Simulation summary

Calculations on HfMo3N4 in Pm-3m (on the lattice of HfTi3N4) with HISS yield a calculated electronic band gap of 0.00 eV.

With PBEsol, we obtain for ordered HgS₀.₂₅Te₀.₇₅ in Pmm2 (lattice parameters set to Cd₄STe₃ values) a calculated electronic band gap of 0.00 eV.